With r2SCAN on HSE06 geometries, we obtain for the complex formed by a Si vacancy and C incorporated on the Si sublattice in beta-trisilicon tetranitride (P6_3/m) (charge 0, spin 1, about C1 symmetry, nucleus: N with 2 Si at 1.70 to 1.72 Å, with the most spin) (remark: the ground state is unsure) a ¹⁴N NQCC of 3.75 MHz and a spin-up minus spin-down electron count in the atom's Voronoi cell of 0.698 electrons.